Simulation summary

When an O atom (bonded to 1 In, 1 Ga and 1 Zn; to 2 In, 1 Ga and 1 Zn without the defect; 2.59 Å from the defect) at an O vacancy (charge +2; the missing O was bonded to 1 In, 2 Ga and 1 Zn; nearest metals Zn at 2.0 Å, In at 2.1 Å, Ga at 2.2 Å, Ga at 2.3 Å and In at 3.7 Å) in amorphous In-Ga-Zn-O (In:Ga:Zn = 3:1:2) is calculated with LAK on r²SCAN geometries (remark: such values missed their lab check; a learned potential made the glass; includes a lasting rearrangement of the glass), the oxygen-17 quadrupolar coupling C_Q is -2.57 MHz.

When an O atom (bonded to 1 In and 2 Ga at 1.86 to 2.20 Å) in amorphous In-Ga-Zn-O (In:Ga:Zn = 1:2:1) (defect-free, quenched sample 2) is calculated with r²SCAN with semicore states (remark: such values missed their lab check; a learned potential made the glass), the oxygen-17 quadrupolar coupling C_Q is 5.88 MHz.

When an O atom (bonded to 2 Ga and 1 Zn; 3.51 Å from the defect) at an O vacancy holding one H (charge +1; as H on metal; the missing O was bonded to 1 In, 1 Ga and 1 Zn; nearest metals Zn at 1.8 Å, In at 2.2 Å, Ga at 2.7 Å, Zn at 3.3 Å and Zn at 3.7 Å) in amorphous In-Ga-Zn-O (In:Ga:Zn = 1:3:2) is calculated with LAK on r²SCAN geometries (remark: such values missed their lab check; a learned potential made the glass), the oxygen-17 quadrupolar coupling C_Q is 4.91 MHz.

When an O atom (bonded to 4 Zn at 1.96 to 2.05 Å) in amorphous In-Ga-Zn oxide (In:Ga:Zn = 3:1:1) (defect-free, quenched sample 4) is calculated with r²SCAN with semicore states (remark: such values missed their lab check; a learned potential made the glass), the oxygen-17 quadrupolar coupling C_Q is -0.81 MHz.

We ran LAK on r²SCAN geometries on an O atom (bonded to 1 Ga and 2 Zn; 3.43 Å from the defect) at an O vacancy (charge 0; the missing O was bonded to 2 In and 1 Zn; nearest metals In at 1.8 Å, Zn at 2.1 Å, In at 2.5 Å, Ga at 3.1 Å and Ga at 3.6 Å) in reduced-density amorphous InGaZnO4 (ρ = 5.24 g cm⁻³) (remark: such values missed their lab check; a learned potential made the glass) and found that its oxygen-17 quadrupolar coupling C_Q is 4.41 MHz.

We ran r²SCAN on an O atom (bonded to 2 In and 1 Zn at 1.98 to 2.08 Å) in amorphous In-Ga-Zn-O (In:Ga:Zn = 5:1:6) (defect-free, quenched sample 3) (remark: such values missed their lab check; a learned potential made the glass) and found that its oxygen-17 quadrupolar coupling C_Q is 5.13 MHz and its electric field gradient asymmetry parameter is 0.75.

We ran HSE06 on r²SCAN geometries on an O atom (bonded to 2 In and 2 Zn at 1.95 to 2.14 Å) in amorphous In-Ga-Zn-O (In:Ga:Zn = 1:1:2) (defect-free, quenched sample 5) (remark: such values missed their lab check; a learned potential made the glass) and found that its oxygen-17 quadrupolar coupling C_Q is -3.61 MHz.

When an O atom (bonded to 3 In and 1 Ga; 3.55 Å from the defect) at interstitial H (charge -1; as H on metal; nearest metals In at 1.8 Å, In at 2.3 Å, Zn at 2.4 Å, Zn at 3.0 Å and Zn at 3.1 Å) in amorphous In-Ga-Zn oxide (In:Ga:Zn = 2:1:1) is calculated with HSE06 on r²SCAN geometries (remark: such values missed their lab check; a learned potential made the glass; usually not the lowest form at this charge), the oxygen-17 quadrupolar coupling C_Q is 3.17 MHz.

We ran r²SCAN on an O atom (bonded to 2 In and 1 Ga; 2.82 Å from the defect) at interstitial H (charge -1; as H on metal; nearest metals Ga at 1.7 Å, In at 2.3 Å, Ga at 2.5 Å, In at 2.8 Å and In at 3.1 Å) in amorphous In-Ga mixed oxide with a molar In-to-Ga ratio of 1:5 (remark: such values missed their lab check; a learned potential made the glass; usually not the lowest form at this charge) and found that its oxygen-17 quadrupolar coupling C_Q is 5.10 MHz and its electric field gradient asymmetry parameter is 0.56.

We ran HSE06 on r²SCAN geometries on an O atom (bonded to 1 In, 1 Ga and 1 Zn; 3.26 Å from the defect) at interstitial H (charge -1; as a hydroxyl; nearest metals Zn at 2.3 Å, In at 2.6 Å, Ga at 2.7 Å, In at 2.8 Å and Ga at 2.8 Å) in amorphous In-Ga-Zn oxide (In:Ga:Zn = 1:1:4) (remark: such values missed their lab check; a learned potential made the glass; it may ionize in a larger cell; metals trap two of the electrons, and in HSE06 such forms are almost never as stable as charge +1) and found that its oxygen-17 quadrupolar coupling C_Q is 4.63 MHz.

We ran r²SCAN on an O atom (bonded to 1 Ga and 2 Zn; 3.65 Å from the defect) at interstitial H (charge -1; as H on metal; nearest metals Ga at 1.6 Å, Zn at 2.4 Å, Ga at 3.0 Å, Ga at 3.2 Å and Zn at 3.3 Å) in amorphous Ga-Zn oxide (Ga:Zn = 1:1) (remark: such values missed their lab check; a learned potential made the glass; usually not the lowest form at this charge) and found that its oxygen-17 quadrupolar coupling C_Q is 5.11 MHz and its electric field gradient asymmetry parameter is 0.20.

When an O atom (bonded to 4 In; 3.45 Å from the defect) at an O vacancy (charge 0; the missing O was bonded to 2 In and 2 Ga; nearest metals Ga at 1.8 Å, In at 1.9 Å, Ga at 2.2 Å, In at 2.7 Å and Ga at 3.3 Å) in amorphous In-Ga mixed oxide with a molar In-to-Ga ratio of 3:1 is calculated with r²SCAN (remark: such values missed their lab check; a learned potential made the glass; it may ionize in a larger cell), the oxygen-17 quadrupolar coupling C_Q is -1.96 MHz and the electric field gradient asymmetry parameter is 0.56.

When an O atom (bonded to 4 Zn at 1.88 to 1.99 Å) in amorphous In-Zn mixed oxide with a molar In-to-Zn ratio of 1:1 (defect-free, quenched sample 3) is calculated with HSE06 on r²SCAN geometries (remark: such values missed their lab check; a learned potential made the glass), the oxygen-17 quadrupolar coupling C_Q is 1.68 MHz.

We ran r²SCAN on an O atom (bonded to 2 In and 1 Zn; to 2 In and 2 Zn without the defect; 2.80 Å from the defect) at an O vacancy holding one H (charge +1; as H on metal; the missing O was bonded to 3 In and 1 Zn; nearest metals Zn at 1.8 Å, In at 2.2 Å, In at 2.3 Å, In at 2.5 Å and In at 3.6 Å) in amorphous In-Ga-Zn-O (In:Ga:Zn = 5:1:3) (remark: such values missed their lab check; a learned potential made the glass) and found that its oxygen-17 quadrupolar coupling C_Q is 4.99 MHz and its electric field gradient asymmetry parameter is 0.85.

When an O atom (bonded to 2 In, 1 Ga and 1 Zn at 1.92 to 2.29 Å) in amorphous In-Ga-Zn-O (In:Ga:Zn = 2:2:1) (defect-free, quenched sample 5) is calculated with HSE06 on r²SCAN geometries (remark: such values missed their lab check; a learned potential made the glass), the oxygen-17 quadrupolar coupling C_Q is -2.50 MHz.

When an O atom (bonded to 2 In and 2 Zn; 3.98 Å from the defect) at an O vacancy holding two H (charge +2; as one H on metal and a hydroxyl; the missing O was bonded to 4 In; nearest metals In at 2.1 Å, In at 2.2 Å, In at 2.7 Å, In at 3.1 Å and In at 3.5 Å) in amorphous In-Zn mixed oxide with a molar In-to-Zn ratio of 2:1 is calculated with r²SCAN (remark: such values missed their lab check; a learned potential made the glass), the oxygen-17 quadrupolar coupling C_Q is -3.34 MHz and the electric field gradient asymmetry parameter is 0.09.

We ran r²SCAN on an O atom (bonded to 2 In and 2 Zn; 2.51 Å from the defect) at an O vacancy (charge +2; the missing O was bonded to 1 In, 1 Ga and 1 Zn; nearest metals Zn at 2.3 Å, Ga at 2.7 Å, In at 3.0 Å, In at 3.1 Å and Ga at 3.4 Å) in amorphous In-Ga-Zn oxide (In:Ga:Zn = 2:1:2) (remark: such values missed their lab check; a learned potential made the glass; the sign means little, as η is near 1) and found that its oxygen-17 quadrupolar coupling C_Q is 2.31 MHz and its electric field gradient asymmetry parameter is 0.94.

We ran HSE06 on r²SCAN geometries on an O atom (bonded to 1 In and 3 Zn; 2.84 Å from the defect) at an O vacancy (charge 0; the missing O was bonded to 1 In and 3 Zn; nearest metals Zn at 1.7 Å, In at 1.9 Å, Zn at 2.1 Å, Zn at 2.4 Å and Zn at 3.2 Å) in amorphous In-Zn mixed oxide with a molar In-to-Zn ratio of 1:3 (remark: such values missed their lab check; a learned potential made the glass; it may ionize in a larger cell) and found that its oxygen-17 quadrupolar coupling C_Q is 2.46 MHz.

When an O atom (bonded to 4 In; 3.03 Å from the defect) at an O vacancy (charge 0; the missing O was bonded to 3 In and 1 Ga; nearest metals Ga at 1.8 Å, In at 1.8 Å, In at 2.2 Å, In at 2.5 Å and Ga at 3.3 Å) in amorphous In-Ga mixed oxide with a molar In-to-Ga ratio of 1:1 is calculated with LAK on r²SCAN geometries (remark: such values missed their lab check; a learned potential made the glass), the oxygen-17 quadrupolar coupling C_Q is 4.42 MHz.

We ran LAK on r²SCAN geometries on an O atom (bonded to 3 In; 2.75 Å from the defect) at interstitial H (charge -1; as H on metal; nearest metals In at 1.8 Å, In at 2.7 Å, In at 2.7 Å, In at 3.1 Å and In at 3.1 Å) in amorphous In-Ga-Zn-O (In:Ga:Zn = 10:1:1) (remark: such values missed their lab check; a learned potential made the glass; usually not the lowest form at this charge) and found that its oxygen-17 quadrupolar coupling C_Q is 3.67 MHz.

We ran HSE06 on r²SCAN geometries on an O atom (bonded to 1 In and 3 Zn; 3.69 Å from the defect) at interstitial H (charge +1; as a hydroxyl; nearest metals Zn at 2.3 Å, Zn at 2.4 Å, Zn at 2.4 Å, Zn at 2.5 Å and Zn at 2.9 Å) in amorphous In-Zn oxide (In:Zn = 1:5) (remark: such values missed their lab check; a learned potential made the glass; includes a lasting rearrangement of the glass) and found that its oxygen-17 quadrupolar coupling C_Q is 2.99 MHz.

When an O atom (bonded to 1 In, 1 Ga and 2 Zn; 3.28 Å from the defect) at an O vacancy (charge +2; the missing O was bonded to 1 In and 3 Zn; nearest metals Zn at 2.2 Å, In at 2.4 Å, Zn at 2.8 Å, Ga at 3.0 Å and Zn at 3.0 Å) in amorphous In-Ga-Zn-O (In:Ga:Zn = 1:3:6) is calculated with LAK on r²SCAN geometries (remark: such values missed their lab check; a learned potential made the glass), the oxygen-17 quadrupolar coupling C_Q is 1.53 MHz.

We ran r²SCAN on an O atom (bonded to 3 Ga at 1.84 to 1.88 Å) (the higher in coupling of 2 such) in amorphous Ga-Zn mixed oxide with a molar Ga-to-Zn ratio of 5:1 (defect-free, quenched sample 1) (remark: such values missed their lab check; a learned potential made the glass) and found that its oxygen-17 quadrupolar coupling C_Q is 6.28 MHz and its electric field gradient asymmetry parameter is 0.18.

When an O atom (bonded to 2 In and 1 Ga at 1.88 to 2.15 Å) in amorphous In-Ga-Zn-O (In:Ga:Zn = 4:1:1) (defect-free, quenched sample 2) is calculated with HSE06 on r²SCAN geometries (remark: such values missed their lab check; a learned potential made the glass), the oxygen-17 quadrupolar coupling C_Q is 5.13 MHz.